Computed values

Task: estimate the DFT-PBEsol result for PdSeO4 in C2/c (remark: doubtful).
Answer: formation energy -0.5 eV per atom

Task: estimate the PET-OMat-S (machine-learned potential) result for Li6CoMnN4 in I222 (-0.75% biaxial strain in the (001) plane).
Answer: volume 9 Å³ per atom